DFT results

[HSE06-D3(BJ)//r2SCAN+rVV10 with a ωB97M-V cluster correction] (101) face of α-cristobalite (SiO2) bearing 4.9 single silanols (≡Si–OH) per square nanometre, reaction O-GaMe2* + MeNH2 → O-GaMe(NHMe)* + CH4 (co-reactant's ligand exchange; following O-H* + GaMe3 → O-GaMe2* + CH4; the grafted Ga is bonded to one O and one OH of the surface), A_cell = 1.63 nm² (remark: r2SCAN+rVV10 missed its lab check on barriers): activation barrier (from the adsorbed state) = 1.49 eV, transition-state energy (relative to the separated reactants) = 0.30 eV, reverse barrier (from the adsorbed products) = 0.71 eV